Calculated properties

Task: estimate the a collision-limit estimate on PBE0-D3(BJ) result for the gas-phase reaction Cu(guan)2 → Cu(guan) + guan (guan: N,N'-diisopropyl-2-dimethylamidoguanidinato) (remark: not checked against measurements).
Answer: log10 of an upper bound on the high-pressure rate constant in s⁻¹ at 200 °C -11.0, log10 of an upper bound on the high-pressure rate constant in s⁻¹ at 300 °C -5.4 and log10 of an upper bound on the high-pressure rate constant in s⁻¹ at 400 °C -1.4

Task: estimate the ωB97X-D3(BJ) result for gaseous AsO2I⁺ (doublet, cation of: iododioxoarsenic).
Answer: highest Hirshfeld atomic spin density on any O atom 0.89 and integrated spin density on the I atom (Hirshfeld partitioning) 0.07

Q: What does r2SCAN+rVV10//rev-vdW-DF2 give for the reaction CH2CHCHCH2O* → CH2CHCHCHO* + H* on Rh(111) (remark: not checked against measurements; the slab's lower magnetic state isn't used)?
A: The ΔEr (each adsorbed species calculated separately) is -0.65 eV.

Q: What does r2SCAN+rVV10//rev-vdW-DF2 give for CH₃CCH* → CH₃CC* + H* on the Si-terminated (101̄1) surface of hexagonal MoSi₂ (remark: the same calculation in rev-vdW-DF2 missed its lab check; a much lower path may exist)?
A: The intrinsic activation energy of the surface step, from the adsorbed reactant is 1.66 eV and the transition-state energy relative to the gas-phase reactant is -1.19 eV.

Task: estimate the r2SCAN + defect scattering theory result for a Si self-interstitial in tetragonal pentamolybdenum trisilicide (space group I4/mcm, No. 140) (remark: not checked against measurements; less reliable, as a host atom has left its site).
Answer: orientationally averaged specific residual resistivity (dilute limit) 61.9 μΩ cm per at.%, dilute-limit defect resistivity per at.% for current along a 53.9 μΩ cm per at.% and residual resistivity increase per at.% of defects along [001], dilute limit 77.8 μΩ cm per at.%

Q: What does PBE0-D3(BJ)//ωB97X-D3(BJ) give for the gas-phase ion-pair formation e⁻ + tBuBr → CH3CBr(CH2)CH3⁺ (rearranged) + H⁻ + e⁻ (parent molecule: tert-butyl bromide) (remark: not checked against measurements)?
A: The thermodynamic threshold (T = 0 K) is 10.34 eV.

Task: estimate the r2SCAN + T-matrix and Boltzmann transport result for O incorporated on the N sublattice in wurtzite indium(III) nitride (space group P6₃mc, No. 186) (1×10²⁰ cm⁻³ of defects in the +1 charge state, neglecting phonon-carrier scattering) (remark: this method missed its lab check on dopants that give free carriers; the defect's scattering is probably a little low).
Answer: in-plane (⊥ c) lattice thermal conductivity at room temperature 95.3 W m⁻¹ K⁻¹ and c-axis lattice thermal conductivity κL at room temperature 102 W m⁻¹ K⁻¹

Q: What does TASK on r2SCAN geometries give for c-Ge (Fd-3m) containing 1.4×10²¹ Te atoms per cm³ on lattice sites (3.12 at.%) (periodic arrangement of neutral dopant atoms, undoped bulk r2SCAN cell dimensions, without spin-orbit coupling, E_CBM evaluated at L) (remark: not checked against measurements)?
A: The n/ND is 2.

Task: estimate the PBEsol on r2SCAN geometries result for the (111) coherent twin boundary in cubic aluminum arsenide (space group F4̄3m, No. 216) (rotation twin, in-plane biaxial strain of −2%) (remark: not checked against measurements).
Answer: planar fault energy 2.3 mJ/m²

Q: What does scalar-relativistic CCSD(T) give for the isolated neutral Cu–Ta diatomic system (lowest-energy state found, zero impact parameter, as a function of c.m. collision energy) (remark: not checked against measurements)?
A: The closest-approach distance at 300 eV is 0.856 Å.

Task: estimate the harmonic transition-state theory on RPBE//rev-vdW-DF2 result for the reaction AlH2(iPr-amd)* → AlH(iPr-amd)* + H* on Cu(111) (iPr-amd: N,N'-diisopropylacetamidinate).
Answer: log10(kf/s⁻¹) at 200 °C 12.6, log10(kf/s⁻¹) at 300 °C 12.7, log10(kf/s⁻¹) at 400 °C 12.8, log10 of the backward rate constant in site⁻¹ s⁻¹ at 300 °C and unit coverages 11.4 and log10 of the fraction of gas-phase collisions with the surface that lead to reaction at 300 °C -1.5

Q: What does ωB97M(2)//PBE0-D3(BJ) give for the gas-phase reaction S(OEt)2 → SH(OEt) + MeCHO (remark: not checked against measurements)?
A: The HTS − H_reactants at 298 K, single step is 220.7 kJ/mol.

Q: What does ωB97X-D3(BJ) give for gaseous HfCl4(NMe3)⁻ (doublet, anion of: tetrachloro(trimethylamine)hafnium)?
A: The largest angle subtended at Hf by Cl and N is 160 °.

Q: What does r2SCAN give for orthorhombic Hf₀.₅Zr₀.₅O₂ (space group Pbca, antipolar) (epitaxially strained to the (001) plane of the polar phase at -3% biaxial strain, in its own lowest-energy orientation, single Hf₁₆Zr₁₆O₆₄ SQS) (remark: not checked against measurements)?
A: The total energy relative to the ferroelectric orthorhombic (Pca2_1) film is -87.9 meV per formula unit.

Q: What does HSE06 on r2SCAN geometries give for a Ga atom (neighbours O at 1.82, 1.88 and 1.94 Å; H at 1.58 Å; nearest metal Zn at 2.88 Å; 1.58 Å from the defect) at interstitial H (charge -1; as H on metal; nearest metals Ga at 1.6 Å, Ga at 1.9 Å, Ga at 2.6 Å, Zn at 2.7 Å and Zn at 3.2 Å) in non-crystalline Ga-Zn oxide of metal composition Ga:Zn = 2:1 (remark: such values missed their lab check; a learned potential made the glass; usually not the lowest form at this charge; the sign means little, as η is near 1)?
A: The ⁷¹Ga quadrupole coupling constant (C_Q) is 27.6 MHz and the EFG asymmetry parameter η is 0.94.

Task: estimate the HSE06-D3(BJ) on r2SCAN+rVV10 geometries result for one B atom on free-standing monolayer h-BN with a divacancy (in its as-landed position).
Answer: net spin magnetic moment μs 1 μ_B and calculated zone-center energy gap in a periodic sheet of 70 atoms 1.85 eV

Task: estimate the r2SCAN+rVV10//PBE0-D3(BJ) result for the gas-phase reaction Al(dmap)I2 → Al(CH3NCH2CH(CH3)O)I2 + CH3 (dmap: 1-dimethylamino-2-propoxide) (remark: not checked against measurements).
Answer: 298 K enthalpy of reaction 281.1 kJ/mol

Q: What does ωB97M-V/SMD//B3LYP-D4 give for the aqueous cleavage of the Si-O bond of Si(CH(CH3)2)(OH)2-OSiH3 (a cluster model of a low-k film or a silane's monolayer) by HF2⁻ (3 extra explicit H2O, [etchant] = 1 M, associative pathway) (remark: this method missed its lab check)?
A: The in vacuo electronic energy contribution to the free energy of activation at 25 °C is -110.5 kJ/mol, the ΔΔG‡_solv (continuum model, 25 °C) is 94.5 kJ/mol, the ZPE part of the Gibbs barrier (25 °C) is 17.9 kJ/mol, the thermal enthalpy term in the activation free energy at 25 °C is -5.0 kJ/mol and the entropy correction (-TΔS) to the Gibbs activation energy at 25 °C is 65.6 kJ/mol.

Task: estimate the harmonic transition-state theory on rev-vdW-DF2 result for the elementary step CH₃C(CH)NC(CH₃)N* → CH₃C(CH)N* + CH₃CN* on NiAl(110) with mixed Al/Ni termination (remark: this method missed its lab check on barriers).
Answer: log10(kf/s⁻¹) at 200 °C -0.4, log10(kf/s⁻¹) at 300 °C 2.0, log10(kf/s⁻¹) at 400 °C 3.7 and log10 of the backward rate constant in site⁻¹ s⁻¹ at 300 °C and unit coverages 3.5

Task: estimate the transition-state theory on r2SCAN+rVV10 result for Mo(CO)6 adsorbed on a full inhibitor layer of iodoethane (bound by EtI → C2H4* + I* + ½ H2; 2.7 per nm²), less one molecule per cell, on pristine W(110) (A = 1.48 nm², P = 10 Pa) (remark: not checked against measurements; the reference layer relaxed to a lower form; with estimated vibrations).
Answer: lg θeq for molecular adsorption at 250 °C, with no reactions considered -8.9

Task: estimate the rev-vdW-DF2//r2SCAN+rVV10 result for the reaction NH3(g) + CH3* → NH2* + CH4(g) (exchange with a surface group; the molecule's H atom bonds to the surface group's C atom, and the rest of the molecule stays on the surface) at a surface Ga atom on H/GaN(0001), with the reaction site excluded from the H coverage (three-quarters of the surface atoms H-terminated, an adjacent Ga among them, A = 1.05 nm² per cell) (remark: not checked against measurements).
Answer: activation energy with respect to the adsorbed reactant 1.45 eV, transition state energy with respect to the isolated reactants -0.28 eV and Ea,rev (from adsorbed products) 0.25 eV

Q: What does ωB97X-D3(BJ) give for the product complex of the gas-phase ligand exchange Ni(acac)2 + AlH3 → NiH(acac) + AlH2(acac) (triplet; acac: acetylacetonate) (remark: a ground state's spin is unsure)?
A: The relative entropy at 298 K and 1 bar (vs. separated reactants) is -153.8 J/(mol K).

Task: estimate the PBE0-D3(BJ) result for the gas-phase reaction InCp + H2O → In(OH) + CpH (remark: not checked against measurements; the saddle lies below the separated products; the barrier from the reactants' complex may be much higher).
Answer: apparent enthalpy barrier of the single step at 298 K, relative to infinitely separated reactants 55.7 kJ/mol and S(TS) − ΣS(separated reactants) at 298 K and 1 bar, one step -128 J/(mol K)

Task: estimate the LDA result for tetragonal (P42/nmc) HfO₂ doped with Si on 3.12% of the cation sites, plus uncompensated vacancies on 1.56% of the O sites (fully relaxed, single Hf₃₁SiO₆₃ SQS) (remark: not checked against measurements).
Answer: calculated bandgap (counting any defect levels) 1.4 eV